dinickel boride (Ni2B) (space group I4/mcm) was studied in r2SCAN, where its temperature coefficient of resistivity at 300 K equals 0.42 % per K, its resistivity ρ at T = 77 K equals 0.76 μΩ-cm, its 300 K resistivity of a 8 nm line along the most conductive of the three axes equals 12 μΩ-cm, its current-weighted MFP at 300 K equals 11 nm, its Drude relaxation time at 300 K equals 23 fs and its Wiedemann–Franz electronic thermal conductivity at 300 K equals 90 W/(m K).
Within r2SCAN, Mg6Cu16Si7 (space group Fm-3m) is found to have a temperature coefficient of resistivity at 300 K of 0.38 % per K, a resistivity ρ at T = 77 K of 1.5 μΩ-cm, a 300 K resistivity of a 8 nm line along the most conductive of the three axes of 39 μΩ-cm, a current-weighted MFP at 300 K of 18 nm, a Drude relaxation time at 300 K of 20 fs and a Wiedemann–Franz electronic thermal conductivity at 300 K of 63 W/(m K).
Within r2SCAN, Sc3ZrN4 (space group Cmmm) is found to have a temperature coefficient of resistivity at 300 K of 0.52 % per K, a resistivity ρ at T = 77 K of 0.39 μΩ-cm, a 300 K resistivity of a 8 nm line along the most conductive of the three axes of 26 μΩ-cm, a current-weighted MFP at 300 K of 16 nm, a Drude relaxation time at 300 K of 17 fs and a Wiedemann–Franz electronic thermal conductivity at 300 K of 66 W/(m K).
Au2InGa2 (space group P63/mmc) was studied in r2SCAN, where its temperature coefficient of resistivity at 300 K equals 0.35 % per K, its resistivity ρ at T = 77 K equals 2.5 μΩ-cm, its 300 K resistivity of a 8 nm line along the most conductive of the three axes equals 22 μΩ-cm, its current-weighted MFP at 300 K equals 11 nm, its Drude relaxation time at 300 K equals 9.4 fs and its Wiedemann–Franz electronic thermal conductivity at 300 K equals 61 W/(m K).
Ca3AuIn3Ge2 (space group P-62m) was studied in PBEsol + spin-orbit coupling, where its temperature coefficient of resistivity at 300 K equals 0.35 % per K, its resistivity ρ at T = 77 K equals 4.3 μΩ-cm, its 300 K resistivity of a 8 nm line along the most conductive of the three axes equals 64 μΩ-cm, its current-weighted MFP at 300 K equals 17 nm, its Drude relaxation time at 300 K equals 25 fs and its Wiedemann–Franz electronic thermal conductivity at 300 K equals 31 W/(m K).
NiAs-type nickel bismuthide (space group P63/mmc) was studied in r2SCAN, where its temperature coefficient of resistivity at 300 K equals 0.35 % per K, its resistivity ρ at T = 77 K equals 1.9 μΩ-cm, its 300 K resistivity of a 8 nm line along the most conductive of the three axes equals 21 μΩ-cm, its current-weighted MFP at 300 K equals 10 nm, its Drude relaxation time at 300 K equals 12 fs and its Wiedemann–Franz electronic thermal conductivity at 300 K equals 72 W/(m K).
CaPb3 (space group Pm-3m) was studied in PBEsol + spin-orbit coupling, where its temperature coefficient of resistivity at 300 K equals 0.34 % per K, its resistivity ρ at T = 77 K equals 9.9 μΩ-cm, its 300 K resistivity of a 8 nm line along the most conductive of the three axes equals 67 μΩ-cm, its current-weighted MFP at 300 K equals 7.5 nm, its Drude relaxation time at 300 K equals 9.4 fs and its Wiedemann–Franz electronic thermal conductivity at 300 K equals 17 W/(m K).
MoP (space group Pnma) was studied in r2SCAN, where its temperature coefficient of resistivity at 300 K equals 0.39 % per K, its resistivity ρ at T = 77 K equals 4.7 μΩ-cm, its 300 K resistivity of a 8 nm line along the most conductive of the three axes equals 44 μΩ-cm, its current-weighted MFP at 300 K equals 4.0 nm, its Drude relaxation time at 300 K equals 9.6 fs and its Wiedemann–Franz electronic thermal conductivity at 300 K equals 17 W/(m K).
L21 Cu2TiAl was studied in r2SCAN, where its temperature coefficient of resistivity at 300 K equals 0.37 % per K, its resistivity ρ at T = 77 K equals 2.4 μΩ-cm, its 300 K resistivity of a 8 nm line along the most conductive of the three axes equals 25 μΩ-cm, its current-weighted MFP at 300 K equals 7.6 nm, its Drude relaxation time at 300 K equals 13 fs and its Wiedemann–Franz electronic thermal conductivity at 300 K equals 47 W/(m K).
Sc2PdAl8 (space group P4/mmm) was studied in r2SCAN, where its temperature coefficient of resistivity at 300 K equals 0.40 % per K, its resistivity ρ at T = 77 K equals 1.1 μΩ-cm, its 300 K resistivity of a 8 nm line along the most conductive of the three axes equals 21 μΩ-cm, its current-weighted MFP at 300 K equals 14 nm, its Drude relaxation time at 300 K equals 18 fs and its Wiedemann–Franz electronic thermal conductivity at 300 K equals 65 W/(m K).
shandite-type Ni3Sn2S2 was studied in r2SCAN, where its temperature coefficient of resistivity at 300 K equals 0.36 % per K, its resistivity ρ at T = 77 K equals 6.3 μΩ-cm, its 300 K resistivity of a 8 nm line along the most conductive of the three axes equals 50 μΩ-cm, its current-weighted MFP at 300 K equals 6.6 nm, its Drude relaxation time at 300 K equals 12 fs and its Wiedemann–Franz electronic thermal conductivity at 300 K equals 20 W/(m K).
Within PBEsol + spin-orbit coupling, LaMgPt4 (space group F-43m) is found to have a temperature coefficient of resistivity at 300 K of 0.34 % per K, a resistivity ρ at T = 77 K of 10 μΩ-cm, a 300 K resistivity of a 8 nm line along the most conductive of the three axes of 69 μΩ-cm, a current-weighted MFP at 300 K of 3.5 nm, a Drude relaxation time at 300 K of 7.4 fs and a Wiedemann–Franz electronic thermal conductivity at 300 K of 15 W/(m K).
BaPtSi3 (space group I4mm) was studied in r2SCAN, where its temperature coefficient of resistivity at 300 K equals 0.39 % per K, its resistivity ρ at T = 77 K equals 3.1 μΩ-cm, its 300 K resistivity of a 8 nm line along the most conductive of the three axes equals 38 μΩ-cm, its current-weighted MFP at 300 K equals 6.9 nm, its Drude relaxation time at 300 K equals 8.7 fs and its Wiedemann–Franz electronic thermal conductivity at 300 K equals 28 W/(m K).
LaRh3Si2 (space group Imma) was studied in r2SCAN, where its temperature coefficient of resistivity at 300 K equals 0.38 % per K, its resistivity ρ at T = 77 K equals 2.9 μΩ-cm, its 300 K resistivity of a 8 nm line along the most conductive of the three axes equals 32 μΩ-cm, its current-weighted MFP at 300 K equals 24 nm, its Drude relaxation time at 300 K equals 37 fs and its Wiedemann–Franz electronic thermal conductivity at 300 K equals 39 W/(m K).
Within r2SCAN, ScZrSnC (space group P63mc) is found to have a temperature coefficient of resistivity at 300 K of 0.41 % per K, a resistivity ρ at T = 77 K of 2.1 μΩ-cm, a 300 K resistivity of a 8 nm line along the most conductive of the three axes of 24 μΩ-cm, a current-weighted MFP at 300 K of 14 nm, a Drude relaxation time at 300 K of 21 fs and a Wiedemann–Franz electronic thermal conductivity at 300 K of 42 W/(m K).
Y3HfN4 (space group Cmmm) was studied in PBEsol + spin-orbit coupling, where its temperature coefficient of resistivity at 300 K equals 0.47 % per K, its resistivity ρ at T = 77 K equals 0.91 μΩ-cm, its 300 K resistivity of a 8 nm line along the most conductive of the three axes equals 31 μΩ-cm, its current-weighted MFP at 300 K equals 13 nm, its Drude relaxation time at 300 K equals 14 fs and its Wiedemann–Franz electronic thermal conductivity at 300 K equals 51 W/(m K).
Within r2SCAN, Co7NiSi16 (space group Fm-3m) is found to have a temperature coefficient of resistivity at 300 K of 0.42 % per K, a resistivity ρ at T = 77 K of 0.76 μΩ-cm, a current-weighted MFP at 300 K of 13 nm, a Drude relaxation time at 300 K of 15 fs, a Wiedemann–Franz electronic thermal conductivity at 300 K of 79 W/(m K) and a Drude plasma energy of 5.9 eV.
C14 LuMg2 (space group P63/mmc) was studied in r2SCAN, where its temperature coefficient of resistivity at 300 K equals 0.35 % per K, its resistivity ρ at T = 77 K equals 4.7 μΩ-cm, its 300 K resistivity of a 8 nm line along the most conductive of the three axes equals 40 μΩ-cm, its current-weighted MFP at 300 K equals 6.2 nm, its Drude relaxation time at 300 K equals 12 fs and its Wiedemann–Franz electronic thermal conductivity at 300 K equals 29 W/(m K).
Within r2SCAN, nickel subsulfide (Ni3S2) (space group R32) is found to have a temperature coefficient of resistivity at 300 K of 0.40 % per K, a resistivity ρ at T = 77 K of 1.7 μΩ-cm, a 300 K resistivity of a 8 nm line along the most conductive of the three axes of 35 μΩ-cm, a current-weighted MFP at 300 K of 11 nm, a Drude relaxation time at 300 K of 27 fs and a Wiedemann–Franz electronic thermal conductivity at 300 K of 40 W/(m K).
Within r2SCAN, Ti3AlC4 (space group Pm-3m) is found to have a temperature coefficient of resistivity at 300 K of 0.50 % per K, a resistivity ρ at T = 77 K of 0.77 μΩ-cm, a 300 K resistivity of a 8 nm line along the most conductive of the three axes of 29 μΩ-cm, a current-weighted MFP at 300 K of 8.1 nm, a Drude relaxation time at 300 K of 13 fs and a Wiedemann–Franz electronic thermal conductivity at 300 K of 43 W/(m K).
Within r2SCAN, SmPdTl (space group P-62m) is found to have a temperature coefficient of resistivity at 300 K of 0.34 % per K, a resistivity ρ at T = 77 K of 11 μΩ-cm, a 300 K resistivity of a 8 nm line along the most conductive of the three axes of 37 μΩ-cm, a current-weighted MFP at 300 K of 4.7 nm, a Drude relaxation time at 300 K of 8.0 fs and a Wiedemann–Franz electronic thermal conductivity at 300 K of 14 W/(m K).
Within PBEsol + spin-orbit coupling, ThCo (space group Cmcm) is found to have a temperature coefficient of resistivity at 300 K of 0.35 % per K, a resistivity ρ at T = 77 K of 3.6 μΩ-cm, a 300 K resistivity of a 8 nm line along the most conductive of the three axes of 24 μΩ-cm, a current-weighted MFP at 300 K of 6.5 nm, a Drude relaxation time at 300 K of 11 fs and a Wiedemann–Franz electronic thermal conductivity at 300 K of 40 W/(m K).
Within r2SCAN, HfAsS (space group Immm) is found to have a temperature coefficient of resistivity at 300 K of 0.36 % per K, a resistivity ρ at T = 77 K of 17 μΩ-cm, a 300 K resistivity of a 8 nm line along the most conductive of the three axes of 59 μΩ-cm, a current-weighted MFP at 300 K of 6.9 nm, a Drude relaxation time at 300 K of 13 fs and a Wiedemann–Franz electronic thermal conductivity at 300 K of 7.4 W/(m K).
CaBi2 (space group Cmcm) was studied in PBEsol + spin-orbit coupling, where its temperature coefficient of resistivity at 300 K equals 0.34 % per K, its resistivity ρ at T = 77 K equals 13 μΩ-cm, its 300 K resistivity of a 8 nm line along the most conductive of the three axes equals 69 μΩ-cm, its current-weighted MFP at 300 K equals 5.7 nm, its Drude relaxation time at 300 K equals 7.7 fs and its Wiedemann–Franz electronic thermal conductivity at 300 K equals 13 W/(m K).
TbRuSi (space group Pnma) was studied in r2SCAN, where its temperature coefficient of resistivity at 300 K equals 0.37 % per K, its resistivity ρ at T = 77 K equals 12 μΩ-cm, its 300 K resistivity of a 8 nm line along the most conductive of the three axes equals 68 μΩ-cm, its current-weighted MFP at 300 K equals 2.7 nm, its Drude relaxation time at 300 K equals 7.7 fs and its Wiedemann–Franz electronic thermal conductivity at 300 K equals 9.7 W/(m K).
IrGe (space group Pnma) was studied in PBEsol + spin-orbit coupling, where its temperature coefficient of resistivity at 300 K equals 0.35 % per K, its resistivity ρ at T = 77 K equals 9.1 μΩ-cm, its 300 K resistivity of a 8 nm line along the most conductive of the three axes equals 30 μΩ-cm, its current-weighted MFP at 300 K equals 2.8 nm, its Drude relaxation time at 300 K equals 5.5 fs and its Wiedemann–Franz electronic thermal conductivity at 300 K equals 17 W/(m K).
ScCuSi (space group Pnma) was studied in r2SCAN, where its temperature coefficient of resistivity at 300 K equals 0.39 % per K, its resistivity ρ at T = 77 K equals 5.6 μΩ-cm, its 300 K resistivity of a 8 nm line along the most conductive of the three axes equals 72 μΩ-cm, its current-weighted MFP at 300 K equals 7.5 nm, its Drude relaxation time at 300 K equals 23 fs and its Wiedemann–Franz electronic thermal conductivity at 300 K equals 15 W/(m K).
Within PBEsol + spin-orbit coupling, La3NiPt2In3 (space group P-62m) is found to have a temperature coefficient of resistivity at 300 K of 0.35 % per K, a resistivity ρ at T = 77 K of 15 μΩ-cm, a 300 K resistivity of a 8 nm line along the most conductive of the three axes of 57 μΩ-cm, a current-weighted MFP at 300 K of 3.2 nm, a Drude relaxation time at 300 K of 7.2 fs and a Wiedemann–Franz electronic thermal conductivity at 300 K of 9.7 W/(m K).
Within r2SCAN, pyrite-type gold diantimonide is found to have a temperature coefficient of resistivity at 300 K of 0.34 % per K, a resistivity ρ at T = 77 K of 4.2 μΩ-cm, a 300 K resistivity of a 8 nm line along the most conductive of the three axes of 47 μΩ-cm, a current-weighted MFP at 300 K of 9.2 nm, a Drude relaxation time at 300 K of 10 fs and a Wiedemann–Franz electronic thermal conductivity at 300 K of 37 W/(m K).
Within r2SCAN, BaPd3Zn2 (space group P6/mmm) is found to have a temperature coefficient of resistivity at 300 K of 0.35 % per K, a resistivity ρ at T = 77 K of 1.9 μΩ-cm, a 300 K resistivity of a 8 nm line along the most conductive of the three axes of 10 μΩ-cm, a current-weighted MFP at 300 K of 17 nm, a Drude relaxation time at 300 K of 20 fs and a Wiedemann–Franz electronic thermal conductivity at 300 K of 74 W/(m K).
DyCuGe (space group P63mc) was studied in r2SCAN, where its temperature coefficient of resistivity at 300 K equals 0.35 % per K, its resistivity ρ at T = 77 K equals 6.4 μΩ-cm, its 300 K resistivity of a 8 nm line along the most conductive of the three axes equals 66 μΩ-cm, its current-weighted MFP at 300 K equals 17 nm, its Drude relaxation time at 300 K equals 28 fs and its Wiedemann–Franz electronic thermal conductivity at 300 K equals 20 W/(m K).
anti-CdI2-type dititanium oxide (space group P-3m1) was studied in r2SCAN, where its temperature coefficient of resistivity at 300 K equals 0.44 % per K, its resistivity ρ at T = 77 K equals 1.1 μΩ-cm, its 300 K resistivity of a 8 nm line along the most conductive of the three axes equals 23 μΩ-cm, its current-weighted MFP at 300 K equals 8.4 nm, its Drude relaxation time at 300 K equals 17 fs and its Wiedemann–Franz electronic thermal conductivity at 300 K equals 38 W/(m K).